Computed values

With DFT-PBEsol, we obtain for the (100) surface of USiS (P4/nmm) (3.7 Å film) an electron work function of 4.53 eV. With DFT-PBEsol, we obtain for the (10-10) surface of Mg3Y3CuSi2 (P-62m) (18.5 Å film) an electron work function of 3.03 eV. Calculations on the (100) surface of Ti2Pt2Pd (P4/mbm) (14.6 Å film) with rMS-RPBEl yield an electron work function of 4.32 eV. With hybrid DFT (HSE06), we obtain for the (100) surface of FeCo3 (I4/mmm) (5.2 Å film) an electron work function of 4.18 eV.